Simulation summary

Task: estimate the PBEsol+D3 result for SeTeZn₂ (P3m1).
Answer: hole conductivity effective mass (directional harmonic mean) 0.224 m_e, Hill-averaged shear modulus G_H 21.40 GPa, VRH Young's modulus 57.15 GPa, elastic stiffness c11 87.17 GPa and elastic stiffness c12 46.09 GPa